Calculated properties

We ran PBEsol+SOC on orthorhombic copper chromium oxide CuCrO₂ (No. 63) and found that its net moment is 0.0 μB per atom.
When tetragonal FeIr₃ intermetallic (No. 123) (+3.6% equibiaxial strain in (110)) is calculated with LDA+SOC, the net moment is 0.0 μB per atom.
When monoclinic Ni₈AgAu intermetallic (No. 10) is calculated with HSEsol (remark: doubtful: the cell isn't fully relaxed), the net moment is 0.7 μB per atom.
We ran HSE06 on La2Co5NiCu4 (Cmmm) and found that its net moment is 0.7 μB per atom.